Simulation summary

r2SCAN gives orthorhombic perovskite BaO<sub>3</sub>Pb (under uniaxial strain of -1.5% in the [100] direction, other dimensions fixed) a total energy per atom referenced to zero strain of 2.651 meV per atom and a uniaxial tensile stress (negative in compression) of -3.178 GPa. SevenNet-0 (machine-learned potential) predicts that CuO<sub>2</sub>Zn (P3m1) (under +1.12% shear between [1-100] and [0001]) has a total energy per atom referenced to zero strain of 0.101 meV per atom and a τ of 0.245 GPa. r2SCAN+D3(BJ) gives spinel O<sub>4</sub>Sc<sub>2</sub>Zn ((001) plane strained biaxially by +1%) a total energy per atom referenced to zero strain of 1.799 meV per atom and an average in-plane stress (tensile positive) of 2.432 GPa. PBEsol gives GeO<sub>8</sub>Si<sub>3</sub> (Pmmm) (under +1.5% shear between [001] and [100]) a total energy per atom referenced to zero strain of 1.129 meV per atom and a τ of 2.926 GPa. PBE predicts that PbFCl-type BaBrF (-1.2% axial strain in the [110] direction) has a total energy per atom referenced to zero strain of 0.577 meV per atom and a uniaxial tensile stress (negative in compression) of -0.611 GPa. PBE predicts that AlAs<sub>4</sub>GaIn<sub>2</sub> (Pm) ((010) plane strained biaxially by +1.5%) has a total energy per atom referenced to zero strain of 3.619 meV per atom and an average in-plane stress (tensile positive) of 1.601 GPa. MEAM (force field) gives Fe<sub>2</sub>MnNi (C2/m) ((001) plane strained biaxially by +2%) a total energy per atom referenced to zero strain of 5.014 meV per atom and an average in-plane stress (tensile positive) of 3.174 GPa. PBE gives InN<sub>2</sub>Sc (R-3m) ((0001) plane strained biaxially by +3.6%) a total energy per atom referenced to zero strain of 37.54 meV per atom and an average in-plane stress (tensile positive) of 12.62 GPa. SevenNet-0 (machine-learned potential) predicts that MnCoPtNi (Pmm2) (+1% biaxial strain in the (100) plane) has a total energy per atom referenced to zero strain of 2.534 meV per atom and an average in-plane stress (tensile positive) of 3.208 GPa. PET-MAD-S 1.6 (machine-learned potential) gives a 2D sheet of Mo2 Re1 S3 Se3 (biaxially strained in plane by +1.5%) a total energy per atom referenced to zero strain of 6.045 meV per atom and an avg. in-plane σ<sub>2D</sub> (tension > 0) of 2.031 N/m. PBE gives Hg<sub>2</sub>PbTe<sub>4</sub>Zn (Pmm2) ((001) plane strained biaxially by -0.5%) a total energy per atom referenced to zero strain of 0.422 meV per atom and an average in-plane stress (tensile positive) of -0.140 GPa. SCAN predicts that STeW (P-6m2) (+2.4% axial strain in the [11-20] direction) (remark: doubtful: it includes the strain energy of another functional's geometry) has a total energy per atom referenced to zero strain of 2.600 meV per atom. PBEsol gives HfO<sub>8</sub>Ti<sub>3</sub> (P-4m2) ((100) plane strained biaxially by +0.5%) a total energy per atom referenced to zero strain of 0.467 meV per atom and an average in-plane stress (tensile positive) of 1.523 GPa. PBEsol gives GaIn<sub>2</sub>P<sub>3</sub> (Imm2) (under +4.5% shear between [010] and [001]) a total energy per atom referenced to zero strain of 7.346 meV per atom and a τ of 2.224 GPa. PET-OMAD-S (machine-learned potential) gives zinc-blende AsIn (+1% axial strain in the [001] direction) a total energy per atom referenced to zero strain of 0.427 meV per atom and a uniaxial tensile stress (negative in compression) of 0.480 GPa. PBEsol predicts that MgO<sub>2</sub>Zn (Cm) (-1% axial strain in the [100] direction) has a total energy per atom referenced to zero strain of 0.466 meV per atom and a uniaxial tensile stress (negative in compression) of -1.124 GPa.